Simulation summary

| crystal | case | theory | remark | result |
|---|---|---|---|---|
| the reaction chain-C6* → CCCCC* + C* on Al/Ni-terminated NiAl(110) | chain-C6: a chain of bare carbon atoms | RPBE//rev-vdW-DF2 | not checked against measurements | ΔrE for separately adsorbed species 0.30 eV |
| gas-phase formation of ZrHCl3 and SiH3SiH2Cl from ZrCl4 and Si2H6 via ligand exchange | - | transition-state theory with Eckart tunneling on PBE0-D3(BJ)//ωB97X-D3(BJ) | not checked against measurements | log₁₀[k∞(100 °C)/(cm³ molec⁻¹ s⁻¹)] -29.0; log₁₀[k∞(200 °C)/(cm³ molec⁻¹ s⁻¹)] -25.9; log₁₀[k∞(300 °C)/(cm³ molec⁻¹ s⁻¹)] -23.8; log₁₀[k∞(400 °C)/(cm³ molec⁻¹ s⁻¹)] -22.4 |
| gas-phase dissociative electron attachment e⁻ + Hf(vinyl)(OMe)3 → Hf(vinyl)(OMe)2 + OCH3⁻ | - | B2GP-PLYP-D3(BJ)//ωB97X-D3(BJ) | not checked against measurements | thermodynamic threshold energy at 0 K 3.87 eV |
| CH3N* → CH3* + N* step on the Si-terminated RhSi(011) slab (MnP prototype, axes b < a < c) | - | harmonic transition-state theory on optB88-vdW//rev-vdW-DF2 | the same calculation in rev-vdW-DF2 missed its lab check on barriers | log10(k1/s⁻¹), forward step, T = 200 °C -9.2; log10(k1/s⁻¹), forward step, T = 300 °C -5.3; log10(k1/s⁻¹), forward step, T = 400 °C -2.6; log10 of the reverse rate constant in s⁻¹ at 300 °C, per site at unit coverages -7.1 |